{"compound": "a Si dangling bond (backed by three N) near the interface of Si3N4 on the polar faces of Al0.25Ga0.75N", "system": "1.0 Å into the amorphous Si3N4 from interface 2, the N face, (000-1), of Al0.25Ga0.75N against Si3N4, total charge 0, reaction: among the atoms of Si• + HCl, a step that breaks N-Si and Si-H and forms N-H and Si-Cl", "method": "RPBE", "remark": "one path at one site in one model; not checked against measurements", "initial-state energy relative to the isolated neutral dangling bond and gas-phase HCl [eV]": 1.02, "asymptotic reaction energy (separated reactants to separated products) [eV]": 1.61}